GaInZnO4 [No. 160], F_i defect, orientationally averaged, ordered configuration, -1 charge state, without scattering by free carriers
functional: HSE06 (partly with r2SCAN force constants) + T-matrix and Boltzmann transport
remark: the same calculation in r2SCAN missed its lab check on dopants that give free carriers; the defect's scattering is probably a little low; the real, disordered material conducts heat much less well
κph (T = 300 K, n_def = 1 × 10¹⁷ cm⁻³): 25.4 W m-1 K-1
κ_lat(300 K) at a defect concentration of 1×10¹⁸ cm⁻³: 25.3 W m-1 K-1
κL at room temperature with 1 × 10¹⁹ defects/cm³: 24.8 W m-1 K-1
lattice thermal conductivity at room temperature for a defect concentration of 1 × 10²⁰ cm⁻³: 21.2 W m-1 K-1
phononic thermal conductivity at room temperature with 1 × 10²¹ defects per cubic centimetre: 12.9 W m-1 K-1

gas-phase ion-pair formation e⁻ + B(OMe)3 → B(OMe)2⁺ + OCH3⁻ + e⁻
functional: PBE0-D3(BJ)//ωB97X-D3(BJ)
remark: not checked against measurements
thermochemical onset at 0 K: 10.23 eV

wurtzite-type CoO(0001) surface with a bridging OH coverage of 5.7 nm⁻² (model of the native oxide of Co), reaction C6H6N* + H2O → aniline + OH* at a full inhibitor layer of aniline (bound by aniline + OH* → C6H6N* + H2O; 3.6 per nm²), cell footprint 1.40 nm², gas pressure set to 10 Pa
functional: transition-state theory on r2SCAN+rVV10
remark: this method missed its lab check on layers' densities and losses; includes a rearrangement of the surface
activation energy for reaction out of the adsorbed state from the Arrhenius equation at 250 °C: 0.23 eV
log10 of the first-order pre-exponential factor for reaction of the adsorbed species in s⁻¹ at 250 °C: 13.1
log10(k/s⁻¹) from the adsorbed state at 250 °C: 10.8

ZnO, nearest-neighbor Sn_Zn–V_O pair, charge +2, atom: O with 3 Zn at 2.03 to 2.04 Å and 1 Sn at 2.06 Å, 2.1 Å from the defect
functional: PBEsol ΔSCF on r2SCAN geometries
remark: such values missed their lab check
O 1s core-level shift relative to the perfect crystal: 1.08 eV

gas-phase dissociative ionization e⁻ + SiCpH2 → SiCpH⁺ + H + 2 e⁻
functional: CCSD(T)//ωB97X-D3(BJ)
remark: not checked against measurements
thermochemical onset at 0 K: 9.72 eV

CH4 adsorbed on the clean Ru(0001) surface, adsorbed without dissociation, 0.99/nm²
functional: rev-vdW-DF2
remark: the same calculation in r2SCAN+rVV10 missed its lab check
adsorbate binding energy Eb (more negative = stronger binding): -0.12 eV

layered hexagonal phase of GaN containing lithium at 2.08% and zirconium at 4.17% of the cation sites, constrained to stay flat, fully relaxed, single Ga45Zr2LiN48 SQS
functional: r2SCAN+rVV10
remark: not checked against measurements
lattice parameter a: 3.320 angstrom
lattice constant c: 4.706 angstrom

gas-phase insertion reaction of SiH2 with SiCl(CH3)3 giving CH3Si(CH3)2SiH2Cl
functional: r2SCAN-D4//ωB97X-D3(BJ)
remark: the same calculation in ωB97M-V missed its lab check on activation energies
ΔH‡(298 K) relative to separated reactants on the singlet surface: -31.6 kJ mol⁻¹